Simulation summary

When CuLi$_2$RbS$_2$ (#139) is calculated with optB88-vdW, the volume per atom is 22.0 A^3/atom. When Be$_4$NaAs$_3$ (#123) is calculated with MACE-MPA-0+D3(BJ) (machine-learned potential), the min. optical phonon freq. at Γ (imag. as negative) is 60.89 cm-1. We ran PET-OMAD-S (machine-learned potential) on Cu$_2$IrHf (#123) (remark: without LO-TO splitting) and found that its highest phonon wavenumber at q = 0 (without LO–TO splitting) is 216 cm-1. When Mg$_4$KSb$_3$ (#166) is calculated with DD-RSH-CAM, the theoretical band-gap energy is 1.28 eV.